Computed values

Calculations on YbIn2Sn (P4/mmm) with DFT-r2SCAN yield a formation energy of -0.47 eV/atom. Calculations on Na2CaPt (Cmcm) with DFT-r2SCAN yield a share of sunlight that a flat surface absorbs of 37 %, a plasmonic quality −ε1/ε2 at 633 nm of 0.92, a reflectance at 633 nm of 60 %, a transmittance of daylight through a film 10 nm thick of 55 %, a contrast of the reflectance between polarisations at 633 nm of 26 points and a ratio of the second-greatest to the greatest of the three principal plasma energies of 0.78.